Calculated properties

amorphous Ta2O5 with 4.7 OH per nm², reaction Hf(OtBu)4 → Hf(OtBu)3* + OtBu* (Hf(OtBu)4 = tetrakis(tert-butoxo)hafnium), 1.27 nm² cell by optB88-vdW//r2SCAN+rVV10 (remark: not checked against measurements; one patch of a glass that a learned potential made; the slab has a lower form) -> reaction energy (from the separated reactants to the adsorbed products) -2.42 eV
clean Si(001)-(2×1) under +3.0% biaxial strain, reaction As (second layer) + Si (top layer) → As (top layer) + Si (second layer) (direct exchange between the top two layers; the two bonded atoms swap places directly, with no adatom or vacancy to help), cell cross-section 2.51 nm² parallel to the surface by rev-vdW-DF2//r2SCAN+rVV10 (remark: not checked against measurements; a bare dimer is flat rather than buckled in some state; a structure isn't fully relaxed; its electronic state is in doubt; on this stretched face a flat dimer may be lower) -> reaction energy -0.51 eV
bare Cu(111) surface, reaction Ru(tmm)(CO)3 → Ru(tmm)(CO)2* + CO* (Ru(tmm)(CO)3 = tricarbonyl(trimethylenemethane)ruthenium) at a full inhibitor layer of methanesulfonic acid (bound by MeSO3H → CH3SO3* + ½ H2; 5.4 per nm²), less one molecule per cell,, cell footprint 1.48 nm² by r2SCAN+rVV10 (remark: not checked against measurements; the inhibitors move aside, over an unknown barrier; the reference layer relaxed to a lower form) -> reaction energy (from the separated reactants to the adsorbed products) 0.25 eV
the reaction MoCl4* → MoCl3* + Cl* on Mo(110) by RPBE//rev-vdW-DF2 (remark: this method puts whole depositions too far uphill) -> reaction energy (each species adsorbed separately) 0.02 eV
the reaction SiHI2* → SiHI* + I* on Ru/Si-terminated CsCl-type RuSi(110) by RPBE//rev-vdW-DF2 (remark: not checked against measurements) -> reaction energy (each species adsorbed separately) -0.08 eV
the reaction Ru(hfac)* → Ru* + hfac* on Ru(0001), hfac: hexafluoroacetylacetonate by RPBE//rev-vdW-DF2 (remark: this method puts whole depositions too far uphill) -> reaction energy (each species adsorbed separately) -0.18 eV
clean TiN (100) facet, reaction HfCp(NMe2)3 → C11H22HfN3* + H* (by C-H scission, with the H going to the surface's N; HfCp(NMe2)3 = (cyclopentadienyl)tris(dimethylamido)hafnium), cell footprint 1.16 nm² by r2SCAN+rVV10 (remark: not checked against measurements) -> reaction energy (from the separated reactants to the adsorbed products, with the surface annealed) -1.15 eV
(3 NH$_2$ + 1 NH$_3$) per 4 top Al atoms on AlN(0001), reaction N-H* + HfCp(NMe2)3 → N-Hf(NMe2)3* + CpH (HfCp(NMe2)3 = (cyclopentadienyl)tris(dimethylamido)hafnium), cell footprint 1.00 nm² by rev-vdW-DF2//r2SCAN+rVV10 (remark: not checked against measurements; other bonds change too; the gaseous product is hardly bound there; the polar slab has an unscreened field) -> reaction energy (from the separated reactants to the adsorbed products) 0.85 eV
silanol-terminated SiO$_2$(101) in the α-cristobalite structure, α$_{OH}$ = 4.9 OH/nm² (single silanols only), reaction O-AlMe(OiPr)* + O → O-AlMe(OCMe2)* + OH (hydrogen abstraction by a radical; following O-H* + AlMe2(OiPr) → O-AlMe(OiPr)* + CH4; the grafted Al is bonded to one O and one OH of the surface), cell cross-section 1.63 nm² parallel to the surface by rev-vdW-DF2//r2SCAN+rVV10 (remark: not checked against measurements) -> reaction energy (from the separated reactants to the separated products) -0.53 eV
a-HfO$_2$ with a surface OH coverage of 6.7 per nm², reaction O-H* + MoO2Cl2 → O-MoO2Cl* + HCl at a full inhibitor layer of butanethiol (bound by BuSH + OH* → C4H9S* + H2O; 3.3 per nm²), cell footprint 1.19 nm² by r2SCAN+rVV10 (remark: not checked against measurements; one patch of a glass that a learned potential made) -> reaction energy (from the separated reactants to the adsorbed products) -0.60 eV, reaction energy (from the separated reactants to the separated products) -0.26 eV
amorphous MoO3 with 4.1 OH per nm² (a model of molybdenum's native oxide), reaction MoCl5 → MoCl4* + Cl* at a full inhibitor layer of 3-hexyne (bound by hexyne + H* → C6H11*; 2.7 per nm²), 1.46 nm² cell by r2SCAN+rVV10 (remark: not checked against measurements; a product has no bond to the surface, and might desorb; a surface atom is drawn up, over an unknown barrier; may be too low, as electrons probably enter the slab's coarsely sampled conduction band; one patch of a glass that a learned potential made) -> reaction energy (from the separated reactants to the adsorbed products) -1.63 eV
H loss from SiH$_2$OCH(CH$_2$N(CH$_3$)$_2$)(CH$_3$)* to give SiHOCH(CH$_2$N(CH$_3$)$_2$)(CH$_3$)* + H* on the Ni-terminated (100) facet of δ-Ni$_2$Si (axis order b < a < c) by RPBE//rev-vdW-DF2 (remark: not checked against measurements) -> reaction energy (each species adsorbed separately) 0.27 eV